First-principles data

When Fe2RuRhPt2 in P4mm (superlattice, 1/1 stacking) is calculated with PBEsol+DMFT (remark: not the ground state), the calculated VBM–CBM gap is 0.00 eV.
When Ir2NiPtCu6 in Pm is calculated with HSE06, the calculated VBM–CBM gap is 0.00 eV.
We ran LDA on CePt4 in I4/mmm and found that its calculated VBM–CBM gap is 0.00 eV.
We ran AM05 on GeSnC in I41md and found that its calculated VBM–CBM gap is 0.00 eV.
We ran OFR2 on Ca2AuO3 in C2/m and found that its calculated VBM–CBM gap is 0.00 eV.
When Cs2Zn2AsP in P-3m1 (superlattice, 2/2 stacking) is calculated with HSE06, the calculated VBM–CBM gap is 0.99 eV.
We ran LDA on ScInTe2 in R3m and found that its calculated VBM–CBM gap is 0.00 eV.
When Mn2CoSn in F-43m is calculated with HSE06, the calculated VBM–CBM gap is 0.00 eV.
When ordered Ba0.5Sr0.5O2 in P-1 (superlattice, 2/2 stacking) is calculated with evGW0@r2SCAN (remark: doubtful: the cells may differ in a second way, such as a distortion that only some of them made, so their differences needn't come from the stated change), the calculated VBM–CBM gap is 4.73 eV.
We ran GAM on Ti3Mn3O in P31m (1 + 1 superlattice) and found that its calculated VBM–CBM gap is 0.00 eV.
We ran AK13 on Cd2Hg2SeTe3 in P3m1 (superlattice, 4/4 stacking) and found that its calculated VBM–CBM gap is 0.23 eV.
We ran PBEsol+DMFT on Ti2AgAu in Pmm2 (superlattice, 1/1 stacking) and found that its calculated VBM–CBM gap is 0.00 eV.
When NaLiPbGeBr3Cl3 in R3 (2 + 2 superlattice) is calculated with PBEsol+D3, the calculated VBM–CBM gap is 3.24 eV.
When MnSnNi6 in P4/mmm (superlattice, 1/1 stacking) is calculated with PBEsol, the calculated VBM–CBM gap is 0.00 eV.
We ran HSE06 on Ca2HfTiSb4 in P2/m (1 + 1 superlattice) and found that its calculated VBM–CBM gap is 0.00 eV.
In experiments on In0.5Ga0.5P (alloy, F-43m), the band gap is 1.9 eV (298 K, direct, random alloy (disordered Ga/In)). We ran HSE06 on ordered In0.5Ga0.5P in P3m1 (superlattice, 1/1 stacking) and found that its calculated VBM–CBM gap is 1.55 eV.